When MgZn5SSe5 (Pm) is calculated with r2SCAN, the formation energy per atom is -0.97 eV per atom.